First-principles data

amorphous SiO2 with 4.1 OH/nm², reaction O-[C4H12NSi]* + RuCp2 → O-Ru(C5H5)* + [C4H12NSi]C5H5 (RuCp2 = bis(cyclopentadienyl)ruthenium) at a full inhibitor layer of bis(dimethylamino)dimethylsilane (bound by SiMe2(NMe2)2 + H* → SiC4H12N* + C2H7N; 2.1 per nm²), supercell area 1.45 nm², p_gas = 10 Pa / transition-state theory on r2SCAN+rVV10 (remark: not checked against measurements; a higher saddle may lie on the way; from a constrained structure, not a true saddle; one patch of a glass that a learned potential made; the slab has a lower form; with estimated vibrations) / log10 of the site-normalized net reaction rate in s⁻¹ at 150 °C, with competing channels neglected: -42.9 / log10 of the site-normalized net reaction rate in s⁻¹ at 250 °C, with competing channels neglected: -34.8 / log10 of the site-normalized net reaction rate in s⁻¹ at 350 °C, with competing channels neglected: -29.4
β-Si3N4(0001) with surface group densities of 6.0 nm⁻² (OH) and 6.0 nm⁻² (NH), reaction OH* + Hacac → acac* + H2O (Hacac = acetylacetone (enol)), supercell area 1.50 nm², p_gas = 10 Pa / transition-state theory on ωB97M-V//r2SCAN+rVV10 (remark: r2SCAN+rVV10 missed its lab check on sticking probabilities; the slab has a lower form) / log10 of the site-normalized net reaction rate in s⁻¹ at 150 °C, with competing channels neglected: -18.6 / log10 of the site-normalized net reaction rate in s⁻¹ at 250 °C, with competing channels neglected: -15.3 / log10 of the site-normalized net reaction rate in s⁻¹ at 350 °C, with competing channels neglected: -13.1 / log10 of the site-normalized net reaction rate in s⁻¹ at 450 °C, with competing channels neglected: -11.5